DFT results

formula, symmetry, system, theory, remark, result
amorphous phase of In-Ga-Zn-O with 3:1:1 cation stoichiometry, -, "O atom (bonded to 2 In and 1 Ga; 2.29 Å from the defect) at an O vacancy holding two H (charge +2; as one H on metal and a hydroxyl; the missing O was bonded to 2 In and 2 Zn; nearest metals In at 2.0 Å, Zn at 2.2 Å, In at 2.4 Å, Zn at 2.7 Å and Zn at 3.1 Å)", HSE06 on r2SCAN geometries, "such values missed their lab check; a learned potential made the glass; the sign means little, as η is near 1", ¹⁷O NMR quadrupolar coupling parameter C_Q -2.22 MHz
"t-HfO2 (101) slab in vacuum (P42/nmc, 5 cation layers)", -, "3.6 × 3.6 × 5.2 Å cell setting, +1.5% equibiaxial strain, adsorbate-free", r2SCAN+rVV10, not checked against measurements; it may have no barrier to the lower form; only metastable, surface stress f along the 7.24 Å cell axis (f > 0 for tension) 2.42 N/m; surface stress perpendicular to the 7.24 Å cell edge (tensile positive) 2.27 N/m; magnitude of the shear component of the surface stress along the 7.24 Å axis 1.42 N/m
Y substituting for Hf at the 180° domain wall on (100) in ferroelectric orthorhombic (Pca2_1) Hf0.5Zr0.5O2, -, "wall preserving the tetragonal pattern and polar-layer registry, alternating cation layers stacked along c, defect of charge -1 at (0, 0, 0) in the nonpolar parent cell, one per 51 Å² of wall", r2SCAN+rVV10, -, "distance from Y to its nearest bonded neighbor at the lowest-energy domain-wall site 2.16 angstrom; QB(Y), lowest-energy site at the wall 2.25 e; shortest Y bond length in the preferred domain 2.15 angstrom; net atomic charge of Y from Bader analysis, preferred domain 2.24 e"
the aqueous half-reaction [MoOF(OH)3]⁻ + H2O + e⁻ ⇌ [MoF(OH)5]²⁻, -, -, ωB97M-V/SMD//B3LYP-D4 with 12 explicit outer waters, the method's mean absolute error on like measurements is 0.19 V, standard potential E° vs. SHE -0.75 V
gas-phase dissociative electron attachment e⁻ + BHMeCl → BHMe⁻ + Cl, -, -, ωB97M-V//ωB97X-D3(BJ), not checked against measurements, 0 K thermochemical threshold energy 5.38 eV
alpha-quartz SiO2, P3221, B on O's site, r2SCAN meta-GGA, this charge state isn't settled, boron Bader net charge at a total defect charge of +3 2.43 e; boron Bader net charge at a total defect charge of +1 -0.14 e; boron Bader net charge at a total defect charge of 0 -1.30 e; boron Bader net charge at a total defect charge of -1 -1.85 e; boron Bader net charge at a total defect charge of -2 -2.45 e
titanium-doped wurtzite Al0.67Sc0.33N (6.25% of the cation sites) with 2.08% compensating cation vacancies, -, "0 GPa, Al28Sc16Ti3N48 quasirandom supercell, single configuration, one polar domain", r2SCAN meta-GGA, the same calculation in r2SCAN+rVV10 missed its lab check, "piezo coefficient d33 34.9 pm/V; piezo coefficient d31 -11.6 pm/V; piezo coefficient d15 -1.2 pm/V; film piezoelectric modulus d33,f under substrate clamping, along c 17.02 pm/V"
CH3NCH2CH2N(ads) on NiAl(110) with Al/Ni termination, -, -, r2SCAN+rVV10//rev-vdW-DF2, the same calculation in rev-vdW-DF2 missed its lab check, formation energy w.r.t. CH4(g) + NH3(g) + H2(g) 2.91 eV